We ran r2SCAN+rVV10 on a (111) MgO/BeO superlattice in the rock-salt structure (3/1 cation-plane stacking, zero stress, C2/m symmetry) (remark: not checked against measurements; the rock-salt cell is probably only metastable) and found that its average Mg bond length is 2.083 Å, its smallest nearest-neighbor distance around Mg is 1.949 Å, its effective coordination number of Mg is 5.7, its largest magnesium shift from the ideal position is 0.33 Å, its average Be bond length is 1.621 Å and its smallest nearest-neighbor distance around Be is 1.485 Å.

We ran PBEsol + non-self-consistent spin-orbit coupling on rescaled r2SCAN geometries on an unsupported 0.78-nm-thick nanosheet with (111) faces, made of IrAl (Pm$\bar{3}$m, cubic) (9 atomic layers thick, Al-terminated top and bottom, current in the [1$\bar{2}$1] direction at 300 K) (remark: not checked against measurements) and found that its ballistic conductance normalised to width is 5.41 G₀/nm, its G$_{ballistic}$/A is 0.539 ×10¹⁵ S/m², its ballistic conductance per area normalized to the bulk value is 1.74 and its σ/σ$_{bulk}$ (same constant τ) is 1.46.

When the gas-phase dissociation Mo(tBu)Cl5 → MoCl5 + tBu is calculated with r2SCAN-D4//ωB97X-D3(BJ) (remark: not checked against measurements; the neutral has a lower form), the bond strength (BDE, 0 K) is 0.14 eV.

We ran HSE06 at r2SCAN's lattice on an O monovacancy next to a H interstitial (V$_{\mathrm{O}}$–H$_{\mathrm{i}}$) in low quartz (SiO$_2$) (charge +1, C1 symmetry, local vibrational mode: the 2nd highest of 2 found about its light atoms, a bend or wag of H across its bond to Si, in a phonon gap) (remark: its lab check passed, but had no case like this; further local modes may be missing; may lie within the host's longitudinal optical band) and found that its mode frequency (harmonic) is 892 cm-1.

We ran DFT (LDA) on perovskite SrTiO3 with 1 La for Sr and 1 Al for Ti in 4 formula units (lowest arrangement found, (001) film at 0% biaxial strain, space group P1) (remark: not checked against measurements; for one orientation of the dopants) and found that its strain energy relative to the unstrained cell is 2.1 meV per formula unit and its average in-plane stress σ$_{avg}$ (> 0 for tension) is 1.3 GPa.

When the initial uptake of Mo(CO)6 after the inhibitor 1-octanethiol (100 Pa; a full layer wherever it stays) on uncovered Mo(110) vs. NH$_2$/NH-terminated amorphous Si$_3$N$_4$ (4.3 and 4.3 per nm² respectively) (p$_{precursor}$ = 10 Pa) is calculated with transition-state theory on rev-vdW-DF2//r2SCAN+rVV10 (no better than guessing on published processes) (remark: this method missed its lab check on sticking probabilities; first steps on ideal surfaces, not a film's selectivity; one patch of a glass that a learned potential made; the slab has a lower form; this approach missed its lab check on selectivity; uptake on Mo(110) is rough), the log10(R_Mo(110)/R_Si$_3$N$_4$) for uptake at 150 °C is -32.2, the log10(R_Mo(110)/R_Si$_3$N$_4$) for uptake at 250 °C is -26.7 and the log10(R_Mo(110)/R_Si$_3$N$_4$) for uptake at 350 °C is -22.9.

We ran HSE06 + transition-state theory with r2SCAN prefactors on H_i defect in amorphous In-Ga-Zn oxide, cation ratio In:Ga:Zn = 1:4:1 (realization no. 4 of the 174-atom cell) (remark: a learned potential made the glass; the activation energy is too high, to judge by measurements) and found that its common logarithm of the defect's diffusion coefficient in cm² s⁻¹, charge state +1, 100 °C is -22.8, its common logarithm of the defect's diffusion coefficient in cm² s⁻¹, charge state +1, 200 °C is -18.3, its common logarithm of the defect's diffusion coefficient in cm² s⁻¹, charge state +1, 300 °C is -15.4 and its common logarithm of the defect's diffusion coefficient in cm² s⁻¹, charge state +1, 400 °C is -13.4.

We ran hybrid DFT (HSE06) on Si on N's site in wurtzite GaN (P63mc) (charge 0, spin 1/2, about C1 symmetry) and found that its N↑ − N↓ summed over all Ga atoms is 0.24 electrons, its N↑ − N↓ summed over all N atoms is 0.35 electrons and its N↑ − N↓ summed over all Si atoms is 0.41 electrons.